Ba2MnTeO6 (P4/mmm)
functional: r2SCAN+rVV10
formation energy: -2.32 eV per atom